Computed values

Within vdW-DF, substitutional gallium on the cadmium site (GaCd) in cubic spinel cadmium dichromium tetraoxide (on 1 of 4 sublattice sites) (remark: doubtful: it includes the strain energy of another functional's geometry) is found to have a substitution energy of 0.38 eV.
Within DFT (PBE), substitutional cadmium on the gallium site (CdGa) in ordered In0.5Al0.25Ga0.25As0.25Sb0.75 (Amm2, No. 38) (on 1 of 4 sublattice sites) (remark: doubtful: it includes the strain energy of another functional's geometry) is found to have a substitution energy of 0.35 eV.
Substitutional gallium on the aluminum site (GaAl) in Al2Zn (Immm, No. 71) (on 1 of 18 sublattice sites) was studied in DFT (LDA) (remark: doubtful: it includes the strain energy of another functional's geometry), where its substitution energy equals 0.05 eV.
Within DFT (PBE), substitutional bismuth on the cadmium site (BiCd) in CdPb2S2Se (P3m1, No. 156) (on 1 of 4 sublattice sites) (remark: doubtful) is found to have a substitution energy of 0.80 eV.
Within PBE+D3, substitutional boron on the silicon site (BSi) (site 1 of 2) in 4H-carborundum (on 1 of 16 sublattice sites) (remark: doubtful: it includes the strain energy of another functional's geometry) is found to have a substitution energy of 2.39 eV.
In substituting for Ge in WGeSi (I4mm) (1 in 9) was studied in DFT (PBEsol), where its substitution energy equals 1.39 eV.
Within DFT (LDA), substitutional tin on the antimony site (SnSb) in ordered Ga0.5Al0.5As0.5Sb0.5 (Pmm2, No. 25) (doped at 1 in 8, biaxially strained by -3% in the (001) plane (tetragonal {001})) (remark: doubtful: it includes the strain energy of another functional's geometry) is found to have a substitution energy of 1.04 eV.
Within DFT (r2SCAN), substitutional tin on the aluminum site (Sn(Al)) in 211 MAX phase vanadium aluminium carbide (on 1 of 8 sublattice sites) is found to have a substitution energy of 0.82 eV.
Within MACE-MPA-0 (machine-learned potential), substitutional tantalum on the titanium site (TaTi) (site 2 of 6) in ordered Zr0.4Ti0.6 (Cm, No. 8) (on 1 of 18 sublattice sites) is found to have a substitution energy of 0.21 eV.
Substitutional sulfur on the nitrogen site (SN) in rock-salt titanium(III) nitride (on 1 of 16 sublattice sites) was studied in PW91 (remark: doubtful: it includes the strain energy of another functional's geometry), where its substitution energy equals 2.82 eV.
Within PBE+D3(BJ), substitutional bismuth on the tellurium site (BiTe) (next to 3 Sc) in SbScSeTe2 (R3m, No. 160) (on 1 of 14 sublattice sites) is found to have a substitution energy of 1.80 eV.
Substitutional tellurium on the antimony site (TeSb) in ordered Ga0.5Al0.5P0.75Sb0.25 (R3m, No. 160) (on 1 of 4 sublattice sites) was studied in DFT (PBE) (remark: doubtful: it includes the strain energy of another functional's geometry), where its substitution energy equals 0.05 eV.